First-principles data

Task: estimate the PBE0-D3(BJ)//ωB97X-D3(BJ) result for gaseous ZrCl3Br (name: bromotrichlorozirconium).
Answer: vertical ionization energy 10.99 eV

Task: estimate the PBE0-D3(BJ)//ωB97X-D3(BJ) result for gaseous ZrCl3(NCO) (name: trichloro(isocyanato)zirconium) (remark: not checked against measurements).
Answer: vertical ionization energy 11.12 eV, adiabatic ionization energy 10.86 eV, vertical electron affinity 1.10 eV, adiabatic electron affinity 1.61 eV and anion vertical detachment energy 2.32 eV

Q: What does B2GP-PLYP-D3(BJ)//ωB97X-D3(BJ) give for gaseous AlHF2 (name: difluorohydridoaluminium)?
A: The vertical ionization energy is 13.14 eV and the adiabatic ionization energy is 11.83 eV.

Task: estimate the B2GP-PLYP-D3(BJ)//ωB97X-D3(BJ) result for gaseous EtNH2 (name: ethylamine).
Answer: vertical ionization energy 9.46 eV and adiabatic ionization energy 8.73 eV